At the r2SCAN shifted to the HSE06 gap+SOC level, BiAlSe (P2_1/m) shows a computed onset above band gap of 0.14 eV, an onset of direct absorption at 10 per μm of 1.85 eV, a direct absorption at 589 nm of 18 per μm and an efficiency of an ideal solar cell 0.5 μm thick by direct absorption of 12.9 %.
According to r2SCAN+rVV10 shifted to the HSE06 gap, SrBSe3 (P21/c) has a computed onset above band gap of 0.03 eV and an onset of direct absorption at 10 per μm of 2.19 eV.